{"compound": "orthorhombic Y₂O₃ (yttrium oxide)", "space_group": "Pbcn", "method": "SevenNet-0 (machine-learned potential)", "relative energy E_rel (reference: Ia3̄ structure) [meV atom⁻¹]": 63.61}